Mn3SnH (space group Pm-3m) by DFT (r2SCAN) -> root-mean-square band velocity at E_F 4.07 10⁵ m/s
La3CuGe2 (space group Pnma, orthorhombic) by DFT (r2SCAN) -> root-mean-square band velocity at E_F 2.26 10⁵ m/s
BaMg4Ge3 (space group P4/mmm, tetragonal) by DFT (r2SCAN) -> root-mean-square band velocity at E_F 3.65 10⁵ m/s, intermediate-to-minimum plasma frequency ratio 1.1
Ba4Pd3Si5 (space group R3) by DFT (r2SCAN) -> root-mean-square band velocity at E_F 2.92 10⁵ m/s
TaPd (space group P4/nmm, tetragonal) by DFT (r2SCAN) -> root-mean-square band velocity at E_F 5.62 10⁵ m/s
IrPt4Al2Si (space group Pbam) by DFT (r2SCAN) -> root-mean-square band velocity at E_F 4.52 10⁵ m/s
YCoGa5 (space group P4/mmm, tetragonal) by DFT (r2SCAN) -> root-mean-square band velocity at E_F 7.57 10⁵ m/s, largest plasma frequency divided by the smallest 1.44
cubic ScB12 by DFT (r2SCAN) -> root-mean-square band velocity at E_F 9.99 10⁵ m/s
Ru3Rh3Ge8 (space group I-4, tetragonal) by DFT (r2SCAN) -> root-mean-square band velocity at E_F 2.24 10⁵ m/s
ScNbNi2P2 (space group P2_1/m, monoclinic) by DFT (r2SCAN) -> root-mean-square band velocity at E_F 2.58 10⁵ m/s
B19 Ti2NiCu (space group Pmm2, orthorhombic) by DFT (r2SCAN) -> root-mean-square band velocity at E_F 2.68 10⁵ m/s
LiMo6S8 (space group R-3) by DFT (r2SCAN) -> root-mean-square band velocity at E_F 2.15 10⁵ m/s, largest plasma frequency divided by the smallest 1.19